| crystal | symmetry | system | functional | remark | result | lab value |
|---|---|---|---|---|---|---|
| cubic SrBa2SO6 | Fm-3m, no. 225 | at 3 GPa | DFT (LDA) | - | mean atomic volume 12.9 Å3/atom | - |
| tetragonal AuPtSr4 | P4/mmm, no. 123 | - | PBEsol+SOC | - | density of states within about 0.2 eV of the Fermi energy 0.647 states/eV per atom | - |
| monoclinic GaScN2 | Cm, no. 8 | -1% uniaxial strain along [010] | PET-OMAD-S (machine-learned potential) | - | mean atomic volume 12.3 Å3/atom | - |
| orthorhombic Ag3Cu3Pt2La4 | Fmm2, no. 42 | - | hybrid DFT (HSE06) | doubtful: it relaxed to a cell whose proportions differ from the given one's by over 8% | heat of formation -0.52 eV atom⁻¹ | - |
| hexagonal PbAuPr | P6_3mc, no. 186 | - | DFT-PBEsol | - | net magnetization 0.72 μ_B/atom | - |
| ScZr4In | Cmmm | - | PET-MAD-S 1.6 (machine-learned potential) | - | lowest zone-center optical phonon frequency (negative if imaginary) 98.71 cm^-1 | - |
| AlInN2 | Pmn21 | - | GLLB-SC | - | calculated lowest direct band-gap energy E_dir 2.177 eV | Al0.5In0.5N (alloy, wurtzite, P63mc): optical gap = 2.56 eV (film, sputtered on sapphire, degenerate n-type 10^20-10^21 cm-3, Burstein-Moss shifted) |
| tetragonal Pd2PtMg3 | P4/mmm, no. 123 | - | BEEF-vdW | - | density of states within about 0.4 eV of the Fermi energy 0.306 states/eV per atom | - |
| orthorhombic Ru3VO8 | Immm, no. 71 | - | DFT-PBEsol | - | Debye temperature from elastic constants 594.4 K | - |
| monoclinic Ge2SnTeS3 | Cm, no. 8 | - | DFT-PBEsol | - | mass density 4.856 g/cc; average nearest-neighbor distance 2.585 Å; unit-cell parameter a 14.53 Å; unit cell dimension b 3.785 Å; cell parameter along the c axis 6.603 Å; β (conventional cell) 113.2 degrees | - |
| tetragonal MoWSrBaO8 | I-4, no. 82 | - | PET-OMat-S (machine-learned potential) | - | mean atomic volume 16.4 Å3/atom | - |
| orthorhombic Al3GaN2P2 | Cmm2, no. 35 | - | DFT-PBEsol | - | heat of formation -0.62 eV atom⁻¹ | - |